First-principles data

orthorhombic MoW2O9 (space group No. 65) by r2SCAN+rVV10 => volume 15 Å³/atom
monoclinic TaWS4 (space group No. 8), two-dimensional (2D) nanosheet, 1 layer by PBE+D3(BJ) => cleavage energy 0.6 J/m2
marcasite iron disulphide, Bi substitutional on S, under +2% of biaxial strain in the (001) plane, 1 in 16 by TPSS (remark: doubtful: the moment doesn't fit the electron count, so bands are partly filled on this k-mesh) => net spin moment of the cell 0.848 μB, largest spin moment on one atom 0.238 μB
NiCdSn2 (space group P-3m1) by DFT (PBEsol) => elastic constant C13 52.92 GPa, elastic constant C33 131.5 GPa, elastic constant C44 39.60 GPa, Poisson's ratio (Hill average) 0.302, longitudinal speed of sound in a polycrystal 3.973 km/s, transverse speed of sound in a polycrystal 2.114 km/s